Crystal; Functional; D_calc [g/cm³]; Formation energy ΔE_cp relative to the most competing phases [meV atom⁻¹]; Crystal binding energy relative to isolated atoms [eV per atom]
infinite-layer CaCuO2; r²SCAN; 4.84; 8; 4.92